Task: estimate the PBEsol ΔSCF on r2SCAN+rVV10 geometries result for a surface In atom (bonded to 5 O, and to S of the adsorbate; 1.2 Å below the adsorbate-free surface's top heavy atom) beside intact adsorbed EtSH on bare (111) surface of cubic bixbyite In2O3 (areal coverage of 0.56 per square nanometer) (remark: its lab check passed, but had no case like this; at best metastable, as a reacted form is lower).
Answer: In 3d5/2 relative binding energy (substrate line set to zero) 0.22 eV

Task: estimate the PBEsol ΔSCF on r2SCAN+rVV10 geometries result for an In atom (in C2H6In; bonded to 2 C, and to O and F of the surface) of reacted InMe3 (split into C2H6In (on F and O) and CH3 (on Zn)) on fluorinated wurtzite ZnO(10-10), with 11.9 F per nm² (coverage 0.75 per nm²) (remark: not checked against measurements; the surface is metastable, as it has a lower form; other products may be lower).
Answer: BE(In 3d5/2) − BE(In 3d5/2, In bonded to 3 C in gaseous InMe3) 0.62 eV

Task: estimate the PBEsol ΔSCF on r2SCAN+rVV10 geometries result for a surface In atom (bonded to 3 P, and to N of the adsorbate; 0.3 Å below the adsorbate-free surface's top heavy atom) beside intact adsorbed SiMe2(NMe2)2 on clean InP(110) slab (areal coverage of 0.68 per square nanometer) (remark: its lab check passed, but had no case like this).
Answer: In 3d5/2 relative binding energy (substrate line set to zero) 0.03 eV